We ran r2SCAN on tetragonal Ba3SnO5 (I4/mcm) and found that its nearest neighbours (Sn–O) is 1.95 Å and its nearest neighbours (Ba–O) is 2.59 Å.

When orthorhombic BaAuSF (Cmme) is calculated with r2SCAN, the nearest neighbours (Au–S) is 2.36 Å and the nearest neighbours (Ba–F) is 2.65 Å.